Computed values

| Formula | Space group | Case | Functional | Remark | Result |
|---|---|---|---|---|---|
| SrF2(111) | - | reaction Sr* + 2 F* + HBr(g) → Sr vacancy + SrFBr(g) + HF(g) at a top Sr atom (originally bonded to 7 F), 1.29 nm² cell | rev-vdW-DF2//r²SCAN+rVV10 | r2SCAN+rVV10 missed its lab check on which materials etch | energy of the overall reaction per atom removed 5.88 eV |
| gas-phase silylation Ti(CH3)2Cp2 + SiH4 → Ti(SiH3)(CH3)2Cp + CpH | - | - | PBE0-D3(BJ)//ωB97X-D3(BJ) | not checked against measurements; part of the path wasn't followed, so the barrier may be higher | enthalpy of activation at 298 K (singlet pathway, from separated reactants) 189.2 kJ mol⁻¹ |
| loss of one O atom from adsorbed N2O to the Ir(111) surface, leaving N2* and O*, at a CH2CHCH2 precoverage of 2.9 per nm² | - | 1.03 nm² cell | optB88-vdW//rev-vdW-DF2 | the same calculation in rev-vdW-DF2 missed its lab check on clean surfaces' barriers | barrier height from the adsorbed reactant to the transition state 0.01 eV; transition-state energy relative to the separately adsorbed products 1.95 eV; energy of the activated complex relative to the reactant in the gas phase -0.98 eV; ΔΔE_TS (covered − clean, each vs. gas phase) -0.41 eV |
| 4H-SiC | - | pair made of Al replacing Si and vanadium replacing Si, in its lowest form at each charge | r2SCAN | the pair may not be bound; not checked against measurements | V_rel (q = -2, EF = VBM) 9.9 Å³; V_rel (q = -2, EF = CBM) 9.2 Å³; dE_f/dε_∥ ((001) biaxial strain, tension positive, charge state -2, EF = E_VBM) -235 meV/%; strain derivative of the defect formation energy for uniaxial stress along [100] (tensile strain positive), charge state -2, EF at the VBM, minimum over defect orientations -95 meV/%; max ∂E_form/∂ε for [100] uniaxial stress, tension positive, maximum taken over orientations, charge state q = -2, εF = VBM -93 meV/% |
| diamond cubic Si | Fd-3m, No. 227 | S–N complex (S_Si–N_i), charge 0, spin 1/2, about Cs symmetry, nucleus: N with 3 Si at 1.71 to 1.77 Å, part of the defect, 5.34 Å from the atom with the most spin | DD-PBE0 on HSE06 geometries | the cell is far too small for this state | isotropic part of the nitrogen-14 hyperfine tensor 0.86 MHz; ¹⁴N anisotropic hyperfine constant b (A∥ = a + 2b) 0.19 MHz; ¹⁴N nuclear quadrupole coupling constant -1.67 MHz; Voronoi spin population of the atom 0.004 electrons |
| a-GaZnO (Ga:Zn = 5:1) | - | Ga atom (bonded to 4 O and 1 H; to 4 O without the defect; 1.71 Å from the defect) at interstitial H (charge -1; as H on metal; nearest metals Ga at 1.6 Å, Ga at 1.7 Å, Ga at 2.8 Å, Ga at 3.0 Å and Ga at 3.1 Å) | HSE06 on r²SCAN geometries | such values missed their lab check; a learned potential made the glass; usually not the lowest form at this charge | ⁷¹Ga quadrupolar coupling constant C_Q 17.9 MHz |
| reaction cyclo[CCCCHCHCH]* → CCHCHCHCC* on Si/Ti-terminated C54-TiSi2(131) (axes a < b < c) | - | - | optB88-vdW//rev-vdW-DF2 | the same calculation in rev-vdW-DF2 missed its lab check | barrier height from the adsorbed reactant to the transition state 1.26 eV |
| HfO2 | Pca21, No. 29 | Si–H complex (Si_Hf–H_i), charge 0, spin 1/2, about C1 symmetry, nucleus: Si with 3 O at 1.64 to 1.66 Å and 1 H at 1.88 Å, part of the defect and with the most spin | r²SCAN on HSE06 geometries | this charge is never the stable one; the electron may be partly the host's own; the isotropic part lacks core polarization | isotropic HFCC of ²⁹Si -1114 MHz; anisotropic ²⁹Si hyperfine constant b (A∥ = a + 2b) -55.7 MHz |
| TaN | P-6m2, No. 187 | interstitial Li (Li_i) | PBEsol on r²SCAN geometries | not checked against measurements; a structure wasn't relaxed in its final electronic state | heat of solution of Li from bulk lithium 3.07 eV |
| vitreous Al2SiO5 | - | reaction Si-O + H2 → Si-H + H-O of one molecule with one Si-O bond, at one 1.57 Å bond picked for a low transition state, with the attacked Si bonded to 4 O, and the leaving O to 1 Si and 1 Al at an angle of 121° to the bond | r²SCAN+rVV10 | a learned potential made the glass | calculated Γ-point band gap of the cell before the molecule is introduced 4.63 eV; calculated band gap Eg of the simulation cell (Γ point, pre-reactive complex) 4.69 eV |
| a-HfO2/1L-WSe2 heterostructure | - | W atom (bonded to 1 H at 1.86 Å and 5 Se at 2.50 to 2.53 Å; bonded to the added H; 3.1 Å into the monolayer WSe2 from the other interface) at a Se vacancy with added 2 H (charge -1; spin moment 1 μB; 2.0 Å into the monolayer WSe2 from the interface) in a stack | r²SCAN ΔSCF on HSE06+D3(BJ) geometries | atoms' shifts narrowly missed their lab check; one small model of the interface; the mean of any spin-split line | defect-induced shift in the W 4f binding energy of the same atom -0.59 eV |
| surface reaction SiH3N(CH3)2_ad → SiH2N(CH3)2_ad + H_ad on Si-terminated Mo3Si(110) in the presence of 17.7 coadsorbed Mo per nm² | - | 1.35 nm² cell | RPBE//rev-vdW-DF2 | the saddle is mainly another motion than the bond's breaking | energy of the activated complex relative to the reactant in the gas phase -1.93 eV; ΔΔE_TS (covered − clean, each vs. gas phase) -0.96 eV |
| H-terminated diamond(100)-(2×1), one H per dimer atom, at an adsorbed HCl density of 2.0 per nm² | - | 1.01 nm² cell | r²SCAN+rVV10 | a rebuilt layer, which a real surface needn't reach; from a provisional projection | average Cl–C ICOHP of added Cl bonded to 1 C -7.26 eV; mean Cl-C bond order (ICOBI) for added Cl bonded to 1 C 0.89 |
| a single H adatom on bare NiAl(110) | - | - | transition-state theory on r²SCAN+rVV10 | this method missed its lab check on barriers | per-path rate constant for hopping in the direction with the second-lowest barrier at 25 °C 1.4 s⁻¹; per-path rate constant for hopping in the direction with the second-lowest barrier at 100 °C 570 s⁻¹; per-path rate constant for hopping in the direction with the second-lowest barrier at 250 °C 540000 s⁻¹; per-path rate constant for hopping in the direction with the second-lowest barrier at 400 °C 2.5e+07 s⁻¹ |
| dissociation of adsorbed SiBr3N(CH3)2 into adsorbed SiBr2N(CH3)2 and adsorbed Br on the Si-terminated (021) surface of ZrSi2 (c < a < b setting) | - | - | harmonic transition-state theory on optB88-vdW//rev-vdW-DF2 | the same calculation in rev-vdW-DF2 missed its lab check on barriers | 200 °C forward rate constant, log10(k/s⁻¹) 9.6; 300 °C forward rate constant, log10(k/s⁻¹) 10.1; 400 °C forward rate constant, log10(k/s⁻¹) 10.4; 300 °C reverse rate constant per site at unit coverages, log10(k/s⁻¹) -3.7; log10 of the reactive uptake coefficient per gas-surface collision at T = 300 °C -0.7 |
| nickel interstitial in amorphous Si2N2O | - | mean over cells' lowest sites | PBEsol on r²SCAN geometries | not checked against measurements; a learned potential made the glass; the guest binds to a flaw of the glass in some cells | (+/0) level relative to the valence band maximum 0.61 eV; acceptor ionization energy (0/-) 2.52 eV |
| ordered Hf0.5Zr0.5O2 | Pc, No. 7 | Ta–vacancy complex (Ta_Hf–V_O), polar orthorhombic phase, Hf and Zr in alternate (001) planes, charge -2, spin 1/2, on the O site with 1 Hf and 2 Zr at a mean 2.11 Å, about C1 symmetry, nucleus: Zr with 6 O at 2.03 to 2.31 Å, 3.06 Å from the atom with the most spin | PBEsol on HSE06 geometries | hardly checked against measurements for such a metal; the isotropic part lacks core polarization | Zr-91 spin-dipolar hyperfine constant A_dip (A∥ = A_iso + 2A_dip) -6.45 MHz |
| amorphous SiO2 with 1.4 free OH per nm² | - | etch step (*O)Si(OH)3 + H2O(g) → *OH + Si(OH)4(g) (H2O breaking the last Si-O back bond; once the site has reacted with 2 H2O), at the Si that starts bonded to O at 1.61, O at 1.63, O at 1.63 and O at 1.63 Å, whose 1.63 Å bond breaks, 1.45 nm² cell | r²SCAN+rVV10 | one patch of a glass that a learned potential made; one site of one small amorphous model; the reference surface relaxed to a lower form; the surface is metastable, as it has a lower form | highest occupied level of the slab relative to the vacuum level before reaction -7.88 eV; vacuum-aligned LUMO level of the starting slab -2.11 eV; change Δp in the outward component of the cell's electric dipole moment from the starting surface to the activated complex 0.17 e Å |
| RuAl | Pm-3m, No. 221 | Ti-N pair (Ti on Al's site and interstitial N), CsCl type structure, 108-site supercell | r2SCAN | not checked against measurements | maximum binding energy among the configurations examined (attraction positive) 0.360 eV |
| Si dangling bond with three Si back-bonds in the near-interface region of Si(001) covered by HfO2 | - | 0.7 Å into the Si from interface 2, the lower (001) face of Si against HfO2, total charge 0, reaction: Si• + H2O → Si-OH + H | LC-ωPBE + transition-state theory with a kT/h prefactor | one path at one site in one model; the bonds that change differ from those named; the released atom ends up bonded, not free; only one step of a longer route, starting from an intermediate; not checked against measurements | log10(k_reverse [s⁻¹]) at 125 °C, incl. ZPE -9.0; log10(k_reverse [s⁻¹]) at 400 °C, incl. ZPE 0.2 |
| BN | F-43m | B on N's site, net spin 0 μB at charge +4 and 1 μB at charge +3 | r2SCAN | one charge is never the lowest (negative U); an unsure charge correction | generalised configuration coordinate offset ΔQ between the +4 and +3 charge states 1.87 amu^½ Å; largest single-atom relaxation between charge states +4 and +3 0.39 Å |
| breaking of the Zr-O bond in a cluster model of ZrO2, ZrF3-OZr(OH)3, on reaction with H3PO4 in the aqueous phase | - | 3 further explicit waters, etchant at 1 mol/L, a path on which the metal first binds the new group | ωB97M-V/SMD//B3LYP-D4 | this method missed its lab check; includes the metal's uptake of water; the metal may hold too few waters; forms with a further bridge, which can be much lower, were left out | Eel(TS4, Zr–O cleavage) − Eel(separated reactants) -184.8 kJ mol⁻¹ |
| rock-salt MgO | - | Na replacing Mg (Na_Mg), charge 0, spin 1/2, about Cs symmetry, nucleus: O with 5 Mg at 2.02 to 2.12 Å and 1 Na at 2.21 Å, 3.09 Å from the atom with the most spin | r²SCAN on HSE06 geometries | HSE06, which gave the structure, may spread the hole too far; its structure isn't quite that of the measured centre; in a test radical the isotropic part was over 25% off the all-electron value | ¹⁷O Fermi contact term -5.01 MHz; axial component of the ¹⁷O hyperfine tensor, (A∥ − A_iso)/2 -7.81 MHz |
| Ti30Si45C25 in amorphous form | - | melt-quenched, atoms at rest | r²SCAN + Kubo-Greenwood on PBEsol geometries | this method missed its lab check on glasses; glasses richer in Si come out far too low; some light atoms bonded to each other; not fully relaxed; a learned potential made the glass | residual (temperature-independent) part of the resistivity 195 micro-ohm cm |